Crystal; Space group; System; Theory; Remark; Result
the gas-phase dissociative ionization e⁻ + TiF(NMe2) → Ti(NMe2)⁺ + F + 2 e⁻; -; -; CCSD(T)//ωB97X-D3(BJ); not checked against measurements; thermochemical threshold at 0 K 12.59 eV
step HCOOH* + O* → HCOO* + OH* on Mo(110) with a preadsorbed O coverage of 6.2 nm⁻²; -; supercell area of 1.12 nm²; rev-vdW-DF2; "this method missed its lab check on clean surfaces' barriers; the layer rearranges into a higher form than its reference, and a lower one may exist"; "activation energy relative to the separately adsorbed reactants 0.15 eV; reverse Ea relative to isolated adsorbed products 0.50 eV; difference in gas-referenced transition-state energy between the covered and clean surfaces (covered − clean) 0.68 eV"
gas-phase reaction of Ru(CO)4 with Si2H6 giving the oxidative-addition product Ru(SiH3)2(CO)4; -; -; transition-state theory with Eckart tunneling on ωB97M-V//ωB97X-D3(BJ); "this method missed its lab check on rates; overstated, as the saddle lies below the reactants; may be far slower at low pressure"; "log10 of the fraction of collisions leading to reaction at 100 °C (high-pressure limit) -3.8; log10 of the fraction of collisions leading to reaction at 200 °C (high-pressure limit) -4.2; log10 of the fraction of collisions leading to reaction at 300 °C (high-pressure limit) -4.5; log10 of the fraction of collisions leading to reaction at 400 °C (high-pressure limit) -4.6"
SiHMe3 adsorbed on fluorinated α-Al2O3(0001), with 15.3 bridging F per nm²; -; coverage 0.73 per nm², intact; r2SCAN+rVV10; -; "deformation energy of the surface 0.00 eV; molecular deformation energy on adsorption 0.00 eV; interaction energy between the distorted adsorbate and distorted surface -0.27 eV; dispersion component of the adsorption energy from the nonlocal correlation functional -0.22 eV"
atomic C on the Al-terminated θ-CuAl2(001) surface; -; carbon coverage of 1.4 nm⁻², most stable position; rev-vdW-DF2; -; "maximum relaxation distance of any host atom 0.48 Å; deformation energy E_def of the host lattice 0.63 eV"
gas-phase reaction SiCl(CH3)3 + Si(OH)(OSiH3)3 → Si(CH3)3(OSi(OSiH3)3) + HCl; -; "second reactant: a molecular model of a lone silanol; surface modeled: silica"; transition-state theory with Eckart tunneling on ωB97M-V//ωB97X-D3(BJ); not checked against measurements; "log10 of the fraction of collisions leading to reaction at 100 °C (high-pressure limit) -21.1; log10 of the fraction of collisions leading to reaction at 200 °C (high-pressure limit) -18.2; log10 of the fraction of collisions leading to reaction at 300 °C (high-pressure limit) -16.3; log10 of the fraction of collisions leading to reaction at 400 °C (high-pressure limit) -15.0"
Si2N2O; Cmc2_1, No. 36; C_N, charge 0, spin 1/2, about C1 symmetry, nucleus: C with 3 Si at 1.80 to 1.81 Å, part of the defect and with the most spin; HSE06; -; "isotropic HFCC for ¹³C 58.0 MHz; b(¹³C) (where A∥ = a + 2b) 67.0 MHz; net spin within the atom's Voronoi cell 0.797 electrons; s-orbital spin population in the atom's PAW sphere 0.021 electrons; p-orbital spin population in the atom's PAW sphere 0.374 electrons"
reaction Rh(cod)* + O* → Rh* + cyclo[CH(O)CH2CH2CHCHCH2CH2CH]* on Rh(111); -; cod: 1,5-cyclooctadiene; optB88-vdW//rev-vdW-DF2; this method puts whole depositions too far uphill; reaction energy for separately adsorbed reactants and products 1.55 eV
amorphous Ta2O5 with 4.7 OH per nm²; -; "reaction O-H* + Ru(EtCp)2 → O-Ru(EtCp)* + EtCpH (Ru(EtCp)2 = bis(ethylcyclopentadienyl)ruthenium) at a full inhibitor layer of bis(dimethylamino)dimethylsilane (bound by SiMe2(NMe2)2 + H* → SiC4H12N* + C2H7N; 3.1 per nm²), less one molecule per cell,, 1.27 nm² cell"; rev-vdW-DF2//r2SCAN+rVV10; "not checked against measurements; one patch of a glass that a learned potential made; the slab has a lower form"; "E(adsorbed products) − E(separated reactants) 0.90 eV; reaction energy between isolated reactants and isolated products 2.17 eV"
monoclinic ZrO2(-111) with a bridging hydroxyl coverage of 4.5 OH/nm²; -; "reaction O-Zr(C5H5)(NMe2)2* → O-Zr(C5H5)(NMeCH2)* + HNMe2 (hydrogen transfer between ligands; following O-H* + ZrCp(NMe2)3 → O-Zr(C5H5)(NMe2)2* + HNMe2; the grafted Zr is bonded to two O of the surface), 1.33 nm² supercell"; r2SCAN+rVV10; -; "d(H–N) at the TS (bond formed) 1.25 Å; TS bond length of the C–H bond that is cleaved 1.67 Å; TS bond length of the shorter of the two Zr–N bonds that are cleaved 2.50 Å; TS bond length of the longer of the two Zr–N bonds that are cleaved 2.65 Å; lower bound on the imaginary frequency of the transition state 993 cm-1"
ZrO2 (polar orthorhombic Pca2₁) doped with La on 6.25% of the cation sublattice and charge-balanced by vacancies on 1.56% of O sites; -; (001) film, +3% biaxial strain, one Zr30La2O63 SQS; r2SCAN+rVV10; -; "average Born effective charge of La 4.27 e; average Born effective charge of Zr 5.35 e; average Born effective charge of O -2.68 e"
β-Si3N4; P63/m; P on Si's site next to interstitial H, charge 0, Cs symmetry, local vibrational mode: the 2nd highest of 3; RPBE at r2SCAN's lattice; may lie within the host's longitudinal optical band; harmonic vibrational frequency 1141 cm-1